Calculated properties

crystal  symmetry  functional  volume [Å³ per atom]
CuKN2W  #115  PET-OMat-S (machine-learned potential)  17